According to r²SCAN, Pd8Co4Fe [C2/m] (pressure: 8 GPa) has a spin polarization P close to the Fermi level of -62.17 % and a maximum atom-resolved spin moment of 3.359 Bohr magnetons.
According to r²SCAN, BeMg3N2O [P4/mmm] has an enthalpy of formation of -1.49 eV atom⁻¹.
According to HSE06+D3, Al2Te2S3 [C2/m] (remark: doubtful) has a harmonic average of the effective mass of holes over crystal directions of 0.239 m_e.
At the GGA-PBEsol level, ZnIr2Sc3 [P4/mmm] shows a N(E) within ~0.2 eV of EF of 0.372 states/eV per atom, a GH of 68.09 GPa, a polycrystalline Young's modulus (Hill) of 174.4 GPa, an elastic stiffness c11 of 216.5 GPa, an elastic stiffness c12 of 97.58 GPa and an elastic stiffness c13 of 98.14 GPa.